crystal & case & theory & remark & shortest Fe-Fe distance within the cluster [Å] & shortest distance to a surface O atom [Å] & net Bader charge on the cluster [e] & net Hirshfeld spin moment on the cluster [μB] & adhesion energy against the free cluster frozen in this shape (positive if bound) [eV] \\
\hline
6-atom Fe cluster on TiN(111) terminated by a complete O layer at the positions of the next N layer & lowest-energy 3D or upright configuration & r2SCAN+rVV10 & an idealized termination & 2.32 & 1.94 & 2.38 & 20.3 & 7.23 \\